Calculated properties

## MnNi in Cmmm
MEAM (force field) results
lowest optical phonon at the zone centre (negative if imaginary): 153.9 cm⁻¹

## barium nickelate (BaNiO3) in P6_3mc, uniaxial [11-20] strain of -1.5%
HISS results
calculated band gap: 3.6 eV

## ditungsten boride (W2B) in I4/mcm, uniaxial [100] strain of +4.5%
HSE06 results
remark: without LO-TO splitting
highest zone-center phonon frequency: 592 cm-1

## Sr2OsH6 in Fm-3m
r2SCAN+D3(BJ)-ATM results
highest zone-centre vibration of the computed cell: 1915 cm⁻¹

## Ba2PbV6O18 in C222
HISS results
mean electron effective mass: 2.70 m_e

## Cu3Au-type TaIr3
r2SCAN+SOC results
density of states within about 0.2 eV of the Fermi level: 0.329 states/eV per atom
mean Fermi velocity: 6.100 10⁵ m/s

## SiGe in P21, -3% uniaxial strain along [100], other dimensions held
r²SCAN results
energy relative to the unstrained cell: 11.46 meV/atom
uniaxial stress, positive in tension: -6.413 GPa

## Fr2MnI6 in Fm-3m
r²SCAN results
density: 5.317 g/cm³
mean distance to the nearest neighbour: 3.042 Å
lattice constant a: 11.64 Å
mean distance from I to its nearest neighbour: 2.734 Å

## LaInSb2Te6 in Imm2
SG4 results
remark: doubtful
density of states within about 0.2 eV of the Fermi level: 0.371 states/eV per atom

## TiFeCuIn in F-43m
PBEsol results
remark: not the ground state
lowest optical phonon at the zone centre (negative if imaginary): 154.8 cm⁻¹

## Sr2KTl3O4 in Cm
rVV10 results
longitudinal speed of sound in a polycrystal: 2.915 km/s
transverse speed of sound in a polycrystal: 1.554 km/s
elastic Debye temperature: 186.3 K

## Al5P3Sb2 in R3m
r²SCAN results
formation energy: -0.5 eV/atom